DFT results

Within transition-state theory on rev-vdW-DF2//r2SCAN+rVV10 (no better than guessing on published processes), the initial uptake of tetrakis(ethylmethylamido)hafnium with no inhibitor on bare Cu(111) versus bare amorphous Al2O3 (precursor at 10 Pa) (remark: this method missed its lab check on sticking probabilities; first steps on ideal surfaces, not a film's selectivity; one patch of a glass that a learned potential made; this approach missed its lab check on selectivity; uptake on Cu(111) may be too high; uptake on bare Al2O3 may be too high) is found to have a log10 of the uptake rate on Cu(111) over that on bare Al2O3 (150 °C) of 0.0, a log10 of the uptake rate on Cu(111) over that on bare Al2O3 (250 °C) of -0.4 and a log10 of the uptake rate on Cu(111) over that on bare Al2O3 (350 °C) of -1.5.